DFT results

DFT-r2SCAN predicts that Sr replacing K in high-pressure rhombohedral KO₃Cl (1 out of 7) (remark: doubtful: it includes the strain energy of another functional's geometry) has a substitution energy E_sub of 0.60 eV.
SCAN predicts that neutral Se on the Te site (site 5 of 5) in Sb₆Se₄Te₅ (space group P1) (relative to the pure elements, supercell of 30 atoms) (remark: doubtful: it includes the strain energy of another functional's geometry) has a defect formation energy of -0.47 eV.
DFT-PBEsol predicts that ordered Ta₀.₅Nb₀.₅As (space group Imm2) has a G_VRH of 97.86 GPa, a Young's modulus (Voigt–Reuss–Hill average) of 249.5 GPa, a ν_VRH of 0.275, a polycrystalline longitudinal sound velocity of 5.537 km/s, a transverse acoustic velocity v_T in polycrystalline form of 3.086 km/s and a θ_D from elastic constants of 396.9 K.
DFT-r2SCAN gives Nb replacing Mo in Li₂HfMoO₆ (space group R3) (1 out of 4) (remark: doubtful: it includes the strain energy of another functional's geometry) a substitution energy E_sub of 0.28 eV.